Computed values

Calculations on the reaction O-ZrCl3* + H2O → O-ZrCl2(OH)* + HCl (co-reactant's ligand exchange; following O-H* + ZrCl4 → O-ZrCl3* + HCl; the grafted Zr is bonded to one O and two OH of the surface) on hydroxylated α-Al$_2$O$_3$(0001) surface bearing 15.3 bridging OH per nm² (simulation box cross-sectional area: 1.37 nm2) with r2SCAN+rVV10 (remark: this method missed its lab check on barriers) yield a barrier height ΔE‡ referenced to the adsorbed reactant state of 0.78 eV, a transition-state energy relative to the separated reactants of -0.02 eV, an E$_a$,rev (from adsorbed products) of 0.15 eV and an overall activation energy (maximum energy increase from any state to any later state, including desorption) of 1.20 eV.

Calculations on the Zr-F pair (Zr$_{In}$–F$_{i}$) in cubic indium oxide (charge +1, spin 1/2, on the In site with 6 O at a mean 2.19 Å, about C1 symmetry, nucleus: In with 6 O at 2.11 to 2.22 Å, 4.67 Å from the atom with the most spin) with HSE (remark: a lower, rearranged state exists; the isotropic part lacks core polarization) yield an A(¹¹⁵In) principal value (smallest in magnitude) of -16.3 MHz, a ¹¹⁵In A-tensor principal component (middle in magnitude) of -19.4 MHz and a ¹¹⁵In hyperfine A-tensor eigenvalue with the largest absolute value of -19.4 MHz.

With B2GP-PLYP-D3(BJ)//ωB97X-D3(BJ), we obtain for the gas-phase dissociative ionization e⁻ + Ir(iPr-amd)(C2H4) → Ir(iPr-amd) + C2H4⁺ + 2 e⁻ (iPr-amd: N,N'-diisopropylacetamidinato) (remark: not checked against measurements) a thermodynamic energy threshold E$_{thr}$ at 0 K of 12.92 eV.

With PBE0-D3(BJ) on r2SCAN+rVV10 geometries, we obtain for the reaction Si-O + NH3 → Si-NH2 + H-O of one molecule with one Si-O bond in amorphous Hf2Si2O5N2 (at one 1.61 Å bond picked for a low product, with the attacked Si bonded to 3 O and 1 N, and the leaving O to 1 Si and 1 Hf at an angle of 97° to the bond) (remark: not checked against measurements; a learned potential made the glass; other bonds change too; the search is unsure in glasses with a metal) an energy of the pre-reaction complex relative to the gas-phase molecule and the bare glass of -0.37 eV.

Calculations on a Ga atom (with a share of the trapped electrons; neighbours O at 1.90, 1.92 and 2.12 Å; nearest metal Zn at 2.34 Å; 1.74 Å from the defect) at an O vacancy (charge 0; the missing O was bonded to 1 In, 1 Ga and 2 Zn; nearest metals Ga at 1.7 Å, Zn at 2.0 Å, In at 2.4 Å, Zn at 2.5 Å and Ga at 3.2 Å) in amorphous phase of In-Ga-Zn-O with 3:2:1 cation stoichiometry with r²SCAN (remark: not checked against measurements; a learned potential made the glass; with the core hole its sign may differ) yield an initial-state gallium 1s core-electron binding energy minus its mean value in the film without defects of -0.04 eV and an initial-state ΔBE(Ga 1s) vs. the same atom without the defect of -0.38 eV.

Calculations on the P-vacancy pair (PSi–VSi) in beta-silicon carbide (3C polytype, charge 0, spin 3/2, about Cs symmetry, nucleus: Si with 4 C at 1.84 to 1.90 Å, 3.72 Å from the atom with the most spin, mean of 2 alike) with r2SCAN on HSE06 geometries (remark: the isotropic part lacks core polarization) yield a Fermi-contact hyperfine coupling a for silicon-29 of 9.49 MHz and an anisotropic part b of the silicon-29 hyperfine interaction (where A∥ = a + 2b) of 0.15 MHz.

Calculations on a 6-layer WSe$_2$ polytype stacked AbA CaC BcB CaC AbA BcB (anion sites in capitals, lettered from the bottom) (stacking notation starts at the bottom, capitals mark anions) with rev-vdW-DF2 with spin-orbit coupling (remark: not checked against measurements) yield a VBM energy at K with the top-side vacuum level set to zero of -5.085 eV, a layer-projected weight of the valence band maximum (VBM) on layer 1 from the bottom of 0.00 %, a layer-projected weight of the valence band maximum (VBM) on layer 2 from the bottom of 0.00 %, a layer-projected weight of the valence band maximum (VBM) on layer 3 from the bottom of 0.00 %, a layer-projected weight of the valence band maximum (VBM) on layer 4 from the bottom of 0.00 % and a layer-projected weight of the valence band maximum (VBM) on layer 5 from the bottom of 1 %.

Calculations on an As interstitial (As$_{i}$) in rhombohedral lanthanum aluminate (using elemental reference phases for the atomic chemical potentials) with r2SCAN with HSE06 band edges (remark: a lower state may be missing; not checked against measurements) yield a formation energy with the Fermi level at midgap of 8.67 eV and a favored charge state for the Fermi level at the gap center of 1 e.

With rev-vdW-DF2 with HSE06 band edges, we obtain for interstitial Na in 2H-MoTe2 (P63/mmc) (with the pure elements as reservoirs) (remark: a lower state may be missing; not checked against measurements) a formation energy with the Fermi level at midgap of 0.13 eV and a favored charge state for the Fermi level at the gap center of 1 e.

Calculations on substitutional nitrogen (N_O) near the interface in an amorphous Al$_2$O$_3$-on-In$_3$GaZn$_2$O$_8$ stack, both layers amorphous (d = 0.1 Å from interface 1 into a-In$_3$GaZn$_2$O$_8$, first shell 1 Al / 1 Ga / 1 In) with r²SCAN (remark: one site in one model; shallow levels aren't counted; includes a wider rearrangement of the stack; a more oxidized form may be more stable; its depth differs with its charge) yield a stable charge state at the a-In$_3$GaZn$_2$O$_8$ VBM of 5 e and a defect charge state with the Fermi level at the conduction band edge of amorphous In$_3$GaZn$_2$O$_8$ of -1 e.

Calculations on a 3-atom Mg cluster on bare MgO(100) (lowest form found, unreacted with the surface) with GGA-PBEsol (remark: the same calculation in r2SCAN+rVV10 missed its lab check) yield an E$_b$/n relative to isolated adatoms (positive = attractive) of 0.16 eV, a single-atom removal energy, referenced to an isolated adatom on the surface of 0.40 eV, an excess energy per atom relative to the bulk metal of 1.08 eV and a binding energy per atom relative to free atoms (positive = bound) of 0.63 eV.

With PBE0-D3(BJ)/SMD//B3LYP-D4, we obtain for the aqueous oxidation of the Ge-Ge bond of GeH(GeH3)(SiH3)-GeH3 (a cluster model of SiGe) by peracetic acid (3 further explicit waters, etchant at 1 mol/L, one-step oxidation) (remark: this method missed its lab check; the change with temperature is unreliable; B3LYP-D4 and ωB97M-V disagree, so the saddle may be misplaced; ωB97M-V's barriers for Ge and SiGe are far above those from measured etch rates) a log10 of the pseudo-first-order Eyring rate constant per bond in s⁻¹ at 80 °C and 1 mol/L etchant of -7.5.